[r2SCAN+rVV10] amorphous Si91Zr9 oxynitride with 39% N (remark: a learned potential made the glass): harmonic heat capacity (100 K) = 0.205 J/(g K), harmonic heat capacity (150 K) = 0.344 J/(g K), harmonic heat capacity (200 K) = 0.466 J/(g K), harmonic heat capacity (250 K) = 0.571 J/(g K), harmonic heat capacity (300 K) = 0.659 J/(g K), harmonic heat capacity (400 K) = 0.792 J/(g K)
[r²SCAN] a-Zr73Al27 (remark: a learned potential made the glass): density = 5.734 g/cm³, mean coordination = 12.137, mean bond length = 3.117 Å, formation energy = -0.164 eV/atom
[r2SCAN+rVV10] melt-quenched amorphous Si0.93Mg0.07O0.965N0.643 (remark: a learned potential made the glass): Cahill-Pohl minimum thermal conductivity at 300 K = 1.3 W/(m K), Cahill-Pohl minimum thermal conductivity at high temperature = 1.7 W/(m K), longitudinal speed of sound = 7.62 km/s, transverse speed of sound = 4.45 km/s
[r2SCAN+rVV10] melt-quenched amorphous B0.46Al0.28Si0.26O0.652N0.652 (remark: a learned potential made the glass): density = 2.523 g/cm³, Young's modulus = 121.379 GPa, mean coordination of the cations = 3.580, mean bond length = 1.643 Å, formation energy = -1.864 eV/atom
[r2SCAN+rVV10] amorphous Sb25As23Ge12Se40 (remark: a learned potential made the glass; its conductivities tend to be high): Cahill-Pohl minimum thermal conductivity at 300 K = 0.29 W/(m K), Cahill-Pohl minimum thermal conductivity at high temperature = 0.29 W/(m K), longitudinal speed of sound = 2.40 km/s, transverse speed of sound = 1.30 km/s
[r²SCAN] amorphous Hf86Ta14 oxide (remark: a learned potential made the glass): static dielectric constant = 19.644
[r2SCAN+rVV10] melt-quenched amorphous 57SnO2·26.6In2O3·16.5ZnO (remark: a learned potential made the glass): electronic dielectric constant = 4.42, static dielectric constant = 17.0
[r²SCAN] a-Co70Hf18Fe12 (remark: a learned potential made the glass): harmonic heat capacity (100 K) = 0.189 J/(g K), harmonic heat capacity (150 K) = 0.243 J/(g K), harmonic heat capacity (200 K) = 0.269 J/(g K), harmonic heat capacity (250 K) = 0.283 J/(g K), harmonic heat capacity (300 K) = 0.291 J/(g K), harmonic heat capacity (400 K) = 0.300 J/(g K)
[r²SCAN] melt-quenched amorphous Al0.42Si0.4Ta0.18O1.344N0.357 (remark: a learned potential made the glass): computed gap with tail states = 2.937 eV
[r2SCAN with HSE06's shift] amorphous Ti70Te30 oxide (remark: a learned potential made the glass): computed Tauc gap = 3.646 eV, refractive index at 633 nm = 2.337
[HSE] melt-quenched amorphous Ga13Si16Te56.1Se14.9 (remark: a learned potential made the glass): computed gap without tail states = 1.690 eV
[r2SCAN+rVV10] melt-quenched amorphous 29.7B2O3·33.8SiO2·31.1GeO2·5.4P2O5 (remark: a learned potential made the glass): density = 2.571 g/cm³, Young's modulus = 40.712 GPa, mean coordination of the cations = 3.606, mean bond length = 1.553 Å, formation energy = -2.416 eV/atom